r2SCAN gives an O atom (bonded to 1 In, 1 Ga and 1 Zn; 2.77 Å from the defect) at interstitial H (charge -1; as H on metal; nearest metals In at 1.7 Å, Ga at 2.9 Å, In at 2.9 Å, Ga at 3.4 Å and Ga at 3.5 Å) in amorphous InGaZnO4 of low density (5.53 g/cm³) (remark: not checked against measurements; a learned potential made the glass; usually not the lowest form at this charge; includes a lasting rearrangement of the glass; without the cell's charged background, about 0.2 eV higher per unit of positive charge; with the core hole its sign may differ) an O 1s XPS binding energy shift (initial-state approximation) referenced to the mean of all O sites in the defect-free film of -0.05 eV and an O 1s BE shift (initial state only, same atom, defective minus pristine) of -0.17 eV.